an Ag atom dissolved interstitially in amorphous SiO2 (charge q = +1, EF − E_VBM = Eg/2, mean of the per-cell minimum-energy sites) was studied in DD-PBE0 on r2SCAN geometries (remark: not checked against measurements; a learned potential made the glass), where its solution energy (against a free Ag atom) equals -1.58 eV.

Within r2SCAN+rVV10, one Cl2 molecule in reduced-density amorphous SiO2 (deepest energy well in a single cell, centered 3.26 Å from the closest atom of the undisturbed matrix, with a closest contact of 2.95 Å between Cl and O) (remark: not checked against measurements; the glass is a bond-switching model) is found to have a solution energy (from the free gas, negative if bound) of -0.51 eV and a zero-point correction to the solution energy of 0.02 eV.

Within r2SCAN on r2SCAN+rVV10 geometries, one Ar atom in Al3O3N in non-crystalline form (deepest energy well in a single cell, centered 2.48 Å from the closest atom of the undisturbed matrix, with a closest contact of 2.71 Å between Ar and O) (remark: not checked against measurements; a learned potential made the glass) is found to have a solution energy (from the free gas, negative if bound) of 1.26 eV.

One H2 molecule in amorphous SiOₓ with x = 1.75 (modelled as Si40O70) (at one cell's lowest site, centred 3.08 Å from the nearest atom of the undisturbed glass, closest contact H to O 2.73 Å) was studied in PBE0-D3(BJ) on r2SCAN+rVV10 geometries (remark: not checked against measurements; the glass is a bond-switching model), where its solution energy (from the free gas, negative if bound) equals -0.16 eV.

One Ne atom in amorphous Nb2O5 (at one cell's lowest site, centred 2.89 Å from the nearest atom of the undisturbed glass, closest contact Ne to O 2.91 Å) was studied in PBE0-D3(BJ) on r2SCAN+rVV10 geometries (remark: not checked against measurements; a learned potential made the glass), where its solution energy (from the free gas, negative if bound) equals -0.08 eV.

Ti-site Ru in titanium disilicide (TiSi2) [#70] (Δμi ≤ 0 and vacancy E_f ≥ 0 as the only bounds on the rich limits, no limits from other compounds) was studied in RPBE on r2SCAN geometries (remark: not checked against measurements), where its solution energy (Ti-rich, Ru from bulk Ru) equals 0.38 eV and its solution energy (Si-rich, Ru from bulk Ru) equals -1.17 eV.

an Cu atom dissolved interstitially in amorphous WO3 (charge q = +1, EF − E_VBM = Eg/2, mean of the per-cell minimum-energy sites) was studied in DD-PBE0 on r2SCAN geometries (remark: not checked against measurements; a learned potential made the glass; the glass settled further in some cells), where its solution energy (against a free Cu atom) equals -5.04 eV.

Within rev-vdW-DF2 on r2SCAN+rVV10 geometries, one H2 molecule in InGaZnO4 in non-crystalline form (deepest energy well in a single cell, centered 2.01 Å from the closest atom of the undisturbed matrix, with a closest contact of 2.00 Å between H and Zn) (remark: not checked against measurements; a learned potential made the glass; for the intact gas, which may also react with the glass) is found to have a solution energy (from the free gas, negative if bound) of 0.13 eV.

Within r2SCAN+rVV10 on r2SCAN geometries, an interstitial Al in p-OSG (SiCOH), CH3/Si = 2/3 (charge q = +1, EF − E_VBM = Eg/2, mean of the per-cell minimum-energy sites) (remark: not checked against measurements; the glass is a bond-switching model) is found to have a solution energy (against bulk Al) of 0.77 eV and a solution energy (against a free Al atom) of -2.97 eV.

One N2 molecule in OSG (SiCOH) with one methyl group per three Si atoms (modeled as Si30C10O55H30) (deepest energy well in a single cell, centered 3.42 Å from the closest atom of the undisturbed matrix, with a closest contact of 3.15 Å between N and H) was studied in rev-vdW-DF2 on r2SCAN+rVV10 geometries (remark: not checked against measurements; the glass is a bond-switching model), where its solution energy (from the free gas, negative if bound) equals -0.26 eV.

Within RPBE on rescaled r2SCAN geometries, F trapped at a vacancy of Si in titanium monosilicide (TiSi) [#62] (F coordinated by 3 Ti, vacancy formation energy included, F referenced to F2 gas and removed Si to elemental Si) (remark: not checked against measurements) is found to have a solution energy (without zero-point energy) of -0.85 eV and a solution energy (with zero-point energy from r2SCAN) of -0.83 eV.

Ru on Ni's site in NiSi [Pnma] was studied in RPBE on r2SCAN geometries (remark: not checked against measurements), where its solution energy (against bulk Ru and bulk Ni) equals -0.18 eV.

Within RPBE on rescaled r2SCAN geometries, C trapped at a vacancy of Al in RhAl [Pm-3m] (C next to 1 Al and 4 Rh, including the vacancy's formation, C taken from diamond, removed Al referred to the pure element) (remark: not checked against measurements) is found to have a solution energy (without zero-point energy) of 5.45 eV.

an isolated Zn atom dissolved in compacted a-SiO2 (charge q = +1, EF − E_VBM = Eg/2, mean of the per-cell minimum-energy sites) was studied in DD-PBE0 on r2SCAN geometries (remark: not checked against measurements; the glass is a bond-switching model), where its solution energy (against a free Zn atom) equals 0.35 eV.

Ti-site Pt in titanium trialuminide (TiAl3) [#139] was studied in RPBE on r2SCAN geometries (remark: not checked against measurements), where its solution energy (against bulk Pt and bulk Ti) equals 0.09 eV.

Within PBE0-D3(BJ) on r2SCAN+rVV10 geometries, one N2 molecule in PSG with a cation fraction P/(P + Si) of 1/9 (model Si32P4O74) (deepest energy well in a single cell, centered 3.25 Å from the closest atom of the undisturbed matrix, with a closest contact of 3.13 Å between N and O) (remark: not checked against measurements; the glass is a bond-switching model) is found to have a solution energy (from the free gas, negative if bound) of -0.30 eV.

Within RPBE on r2SCAN geometries, an extra Cu atom in amorphous TiN (relaxed from the largest voids, mean over sites) (remark: not checked against measurements; a learned potential made the glass; the glass settled further at some sites) is found to have a solution energy (against bulk Cu) of 1.36 eV.

O trapped at a vacancy of Al in Mo3Al [#223] (O coordinated by 4 Mo, vacancy formation energy included, O referenced to O2 gas and removed Al to elemental Al) was studied in RPBE on rescaled r2SCAN geometries (remark: not checked against measurements), where its solution energy (without zero-point energy) equals 2.24 eV and its solution energy (with zero-point energy from r2SCAN) equals 2.27 eV.

an In atom inserted into amorphous SiOCN containing 11% H (charge q = +1, EF − E_VBM = Eg/2, mean of the per-cell minimum-energy sites) was studied in PBEsol on r2SCAN geometries (remark: not checked against measurements; the glass is a bond-switching model), where its solution energy (against bulk In) equals 0.98 eV and its solution energy (against a free In atom) equals -1.74 eV.

an extra Sr atom in amorphous SiO2 (charge 0, mean over cells' lowest sites) was studied in DD-PBE0 on r2SCAN geometries (remark: not checked against measurements; a learned potential made the glass), where its solution energy (against a free Sr atom) equals -1.80 eV.

Within rev-vdW-DF2 on r2SCAN+rVV10 geometries, one Kr atom in amorphous Si42C10O64 cell representing H-free SiOC with 9 at.% C (at one cell's lowest site, centred 3.46 Å from the nearest atom of the undisturbed glass, closest contacts Kr to O 3.47 Å and Kr to O 3.49 Å) (remark: not checked against measurements; the glass is a bond-switching model) is found to have a solution energy (from the free gas, negative if bound) of -0.34 eV.

Within r2SCAN on r2SCAN+rVV10 geometries, one triplet O2 molecule in SiOCN glass (H atomic fraction 11%, model stoichiometry Si40O40N18C10H14) (deepest energy well in a single cell, centered 2.95 Å from the closest atom of the undisturbed matrix, with a closest contact of 2.54 Å between O and H) (remark: not checked against measurements; the glass is a bond-switching model; the search can miss sites where the gas takes an electron or reacts) is found to have a solution energy (from the free gas, negative if bound) of -0.10 eV.

Within HSE06 on r2SCAN geometries, an extra Ru atom in amorphous SiOₓ with x = 1.5 (charge +1, Fermi level at mid-gap, mean over cells' lowest sites) (remark: not checked against measurements; the glass is a bond-switching model) is found to have a solution energy (against a free Ru atom) of -2.91 eV.

Within r2SCAN+rVV10 on r2SCAN geometries, an Sr atom dissolved interstitially in amorphous InGaZnO4 (charge q = +2, EF − E_VBM = Eg/2, mean of the per-cell minimum-energy sites) (remark: not checked against measurements; a learned potential made the glass) is found to have a solution energy (against bulk Sr) of -6.13 eV and a solution energy (against a free Sr atom) of -8.11 eV.